Calculated properties

1. vanadium disulfide (VS$_2$) (P6$_3$/mmc, No. 194), 2D sheet, 1 layer thick: PBE+D3(BJ) cleavage energy E$_{cl}$ 0.56 J/m^2